- hexagonal AlN [P6₃mc, No. 186], Al-site Ge at an a-type TED, Burgers vector 1/3⟨11-20⟩, line along [0001], glide plane (1-100), core structure: 4 ring, one defect per 10.0 Å of line: r²SCAN distance from Ge to its nearest atom (in the bulk, charge +1) 1.87 Å, Löwdin charge of Ge (in the bulk, charge +1) 1.27 e
- BAs [F-43m], Ge on As's site at the B core of the 90° Shockley partial, Burgers vector 1/6⟨112⟩, line along ⟨110⟩, glide plane (111), core structure: glide set, with the double-period reconstruction, one defect per 13.5 Å of line: r²SCAN distance from Ge to its nearest atom (in the bulk, charge -1) 2.07 Å, Löwdin charge of Ge (in the bulk, charge -1) 0.41 e